Calculated properties

N on O's site in amorphous Ga-Zn oxide (Ga:Zn = 1:2), at an O site originally bonded to Ga at 1.85 Å, Zn at 2.01 Å, Zn at 2.01 Å, Zn at 2.10 Å, Fermi level at the conduction band minimum, against ½N2 and ½O2 | HISS (remark: a learned potential made the glass; not checked against measurements, and a related check on crystals missed; a single hole may be bound too weakly; one site in one model; may include the glass's own relaxation) | formation energy in charge state 0 5.00 eV
rearranged form of fluorinated wurtzite ZnO(10-10), with F, recoil ejection of F from the surface, kick 25° from the outward normal at a random open azimuth to the F atom, which has 2 F-Zn bonds to the surface and is outermost, 1.34 nm² cell at 0 K, one trajectory after a recoil of 6.659 eV | r2SCAN molecular dynamics | normal component of the F kinetic energy after 7.88 fs 4.41 eV | normal component of the F kinetic energy after 15.56 fs 3.04 eV | normal component of the F kinetic energy after 26.23 fs 1.83 eV | normal component of the F kinetic energy after 39.03 fs 1.19 eV | normal component of the F kinetic energy after 53.66 fs 0.87 eV | normal component of the F kinetic energy after 71.94 fs 0.71 eV